First-principles data

formula & symmetry & case & method & maximum S²σ/τ at 300 K for abs(S) ≥ 100 μV/K [×10¹⁰ W/(m K² s)] & maximum S²σ/τ at 600 K for abs(S) ≥ 100 μV/K [×10¹⁰ W/(m K² s)] \\
\hline
IrCuSiS4 & Imma & electron carriers & HSE06 + SOC & 2.8 & 10 \\